DFT results

CsCuF₄ (P4/nmm, No. 129); r²SCAN; V/N 15.6 Å^3/atom
LiO₈V₄ (P1, No. 1); r2SCAN+U; maximum magnetic moment on an individual atom 1.39 μ_B; magnetic polarization J 0.47 T; energy by which FM order is favored over the best competing order 24 meV per magnetic atom
AlOI (Pca21); PBE; V/N 25.0 Å^3/atom
H₆Li₃Mn (R3, No. 146); r²SCAN; ΔHf -0.26 eV atom⁻¹
Sr2La2N3Cl (R-3m), no spin; HSE06; calculated energy gap 1.59 eV
Co₃FeMn₂Sb₃ (Imm2, No. 44); r²SCAN; V/N 16.2 Å^3/atom
FeOCl (Pmmn); r2SCAN+rVV10; maximum magnetic moment on an individual atom 3.73 μ_B; magnetic polarization J 0.00 T; energy by which FM order is favored over the best competing order -183 meV per magnetic atom
ordered Ba₀.₅Ca₀.₅TcO₃ (I4/mcm, No. 140); r²SCAN; maximum magnetic moment on an individual atom 1.43 μ_B; magnetic polarization J 0.00 T; energy by which FM order is favored over the best competing order -359 meV per magnetic atom
B₄MnO₇ (Cmcm, No. 63); r²SCAN; maximum magnetic moment on an individual atom 4.19 μ_B; magnetic polarization J 0.00 T; energy by which FM order is favored over the best competing order -3 meV per magnetic atom
NaO₃Ru (Pnna, No. 52); r²SCAN; theoretical density 4.91 g/cm^3; crystal binding energy relative to isolated atoms 4.51 eV atom⁻¹
CoCsNaO₃ (Cmcm, No. 63); r2SCAN+U; maximum magnetic moment on an individual atom 2.13 μ_B; magnetic polarization J 0.00 T; energy by which FM order is favored over the best competing order -28.4 meV per magnetic atom
GePtS (R3, No. 146); r²SCAN; E_hull (compound itself excluded from the hull) -209 meV/atom
FeSnF5 (P-1); PBE; ΔHf -2.21 eV atom⁻¹
CuInMn₂Te₄ (I4̄2m, No. 121); r2SCAN linear response; magnon bandwidth from linear-response theory 24 meV; linear-response Curie–Weiss temperature ΘCW -267 K; spin-wave velocity vsw from linear-response theory 12.4 km s⁻¹
LiLu2Sb3 (P63/mmc); r2SCAN+rVV10; theoretical density 7.52 g/cm^3; E_hull (compound itself excluded from the hull) 87 meV/atom; crystal binding energy relative to isolated atoms 4.09 eV atom⁻¹; DOS(EF) 0.15 per eV per atom
AgF₂Na (Fd3̄m, No. 227); r²SCAN; theoretical density 5.20 g/cm^3; E_hull (compound itself excluded from the hull) 16 meV/atom; crystal binding energy relative to isolated atoms 3.47 eV atom⁻¹
CdNa₂Se₂ (Ibam, No. 72); r²SCAN; theoretical density 4.00 g/cm^3; E_hull (compound itself excluded from the hull) 35 meV/atom; crystal binding energy relative to isolated atoms 2.71 eV atom⁻¹
B₄NpOs (Pbam, No. 55); r²SCAN; V/N 10.3 Å^3/atom
LaO₆Pd₃ (C2/m, No. 12); r²SCAN; V/N 14.7 Å^3/atom
AuF₄Tl (Immm, No. 71); HSE06; calculated minimum direct energy gap 3.66 eV
Ca₃Mn₃O₉Y (P1, No. 1); r2SCAN+U; theoretical density 4.31 g/cm^3; E_hull (compound itself excluded from the hull) 74 meV/atom
Cs₂HNiO₅P (Cc, No. 9); r²SCAN; V/N 17.5 Å^3/atom
KPSe2S (Immm); r2SCAN+rVV10; theoretical density 3.12 g/cm^3; E_hull (compound itself excluded from the hull) 22 meV/atom; crystal binding energy relative to isolated atoms 3.25 eV atom⁻¹
B₂Co₃Zr (P6/mmm, No. 191); r²SCAN; B0 264 GPa
rhombohedral O₆Pb₂ScTa; PBE; ΔHf -2.36 eV atom⁻¹
Ag₂Cs₂Te₄Ti (C222, No. 21); HSE06; calculated energy gap 1.57 eV
ZrSe2S (Pnma), compare: elements; PBEsol; volume calculated with the PBEsol functional 22.12 Å^3/atom; E_f (PBEsol) -1.180 eV atom⁻¹
As₃K₂SbTe₂ (P2₁/m, No. 11); r2SCAN+rVV10 (remark: the crystal is unstable); exothermicity of the O₂ uptake reaction 5.15 eV per molecule
Cs₄Fe₂O₃Te₂ (P3̄m1, No. 164); HSE06; calculated energy gap 3.06 eV
rock-salt BrK; PBE; theoretical density 2.62 g/cm^3; E_hull (compound itself excluded from the hull) -1153 meV/atom; crystal binding energy relative to isolated atoms 2.89 eV atom⁻¹ [experiment: density = 2.8 g/cm³, cohesive energy = 142 kcal/mol (six-coordinate structure)]
F₄HoNa (P4/nbm, No. 125); r2SCAN+rVV10; theoretical density 5.75 g/cm^3
Co₃Ge₂Lu (P6/mmm, No. 191); PBE; V/N 14.4 Å^3/atom